Q: What does PBEsol give for the CuCo2Ti3 (10-10) surface (P-3m1) (slab thickness = 3.6 Å)?
A: The work function is 3.69 eV.

Q: What does HSEsol give for the (110) surface of Fe3PtNi2 (P4/mmm) (7.3 Å film)?
A: The work function is 4.65 eV.

Task: estimate the WC result for the (001) surface of PdHg (P213) (5.2 Å film) (remark: doubtful).
Answer: work function 3.88 eV

Q: What does HSE06 give for the NaPoSe2 (101) surface (I41/amd) (slab thickness = 10.7 Å)?
A: The work function is 4.00 eV.

Q: What does PBEsol give for the (100) surface of YIr3 (C2/m) (4.3 Å film)?
A: The work function is 4.42 eV.

Q: What does BEEF-vdW give for the L12 Ni3Ge (311) surface (slab thickness = 5.3 Å)?
A: The work function is 4.78 eV.

Task: estimate the LDA result for the (100) surface of Sc5GeTe5 (C2/m) (18.1 Å film).
Answer: work function 4.22 eV

Q: What does HSEsol give for the Co2TaTi (110) surface (P4/mmm) (slab thickness = 6.0 Å)?
A: The work function is 4.39 eV.

Q: What does r2SCAN+rVV10 give for the Al6NiCo (11-20) surface (R3m) (slab thickness = 5.5 Å)?
A: The work function is 4.32 eV.

Q: What does rev-vdW-DF2 give for the GaCo2Fe (110) surface (Fm-3m) (slab thickness = 8.0 Å)?
A: The work function is 4.98 eV.

Q: What does PBEsol give for the Al2Ni2Co (10-11) surface (R-3m) (slab thickness = 9.1 Å)?
A: The work function is 4.41 eV.

Task: estimate the HSEsol+SOC result for a film with its surfaces parallel to the (110) planes of GaGe2Bi (thickness ≈ 8 Å, Sb substituted for the outermost Bi) (remark: doubtful: this k-mesh is coarse for a metal).
Answer: work function 4.54 eV

Task: estimate the r2SCAN result for the ZnAu2MgBa (100) surface (I-4m2) (slab thickness = 6.5 Å).
Answer: work function 3.29 eV

Task: estimate the r2SCAN result for the Ti4O5 (001) surface (I4/m) (slab thickness = 8.3 Å).
Answer: work function 2.05 eV

Q: What does PBEsol give for the Ni8Ir2Fe (110) surface (C2/m) (slab thickness = 10.3 Å)?
A: The work function is 4.94 eV.

Q: What does r2SCAN+rVV10 give for the Co2YGe2 (100) surface (I4/mmm) (slab thickness = 3.9 Å)?
A: The work function is 4.41 eV.

Task: estimate the r2SCAN result for the NiNb8 (110) surface (I4/mmm) (slab thickness = 6.8 Å).
Answer: work function 4.62 eV

Q: What does WC give for a film with its surfaces parallel to the (110) planes of ordered Sr1.5Ca0.5Zn (thickness ≈ 8 Å, Y substituted for the outermost Ca)?
A: The work function is 1.50 eV.

Task: estimate the PBEsol result for the RuNb2 (10-10) surface (P-3m1) (slab thickness = 3.9 Å).
Answer: work function 4.09 eV

Q: What does HSE06 give for the (11-20) surface of PtSbSe (P3m1) (15.5 Å film)?
A: The work function is 5.08 eV.

Q: What does HSE06 give for the (100) surface of Fe2NiGa (I4/mmm) (5.2 Å film)?
A: The work function is 4.27 eV.

Q: What does HSE06 give for a film with its surfaces parallel to the (010) planes of CoFeSi (thickness ≈ 7 Å, Hf substituted for the outermost Co) (remark: doubtful)?
A: The work function is 3.40 eV.

Task: estimate the HSE06 result for the (100) surface of BaIr2GaSn (P4/nmm) (4.4 Å film) (remark: doubtful).
Answer: work function 2.81 eV

Q: What does HSE06 give for the Cu2PdSc2 (101) surface (I4/mmm) (slab thickness = 9.6 Å)?
A: The work function is 3.39 eV.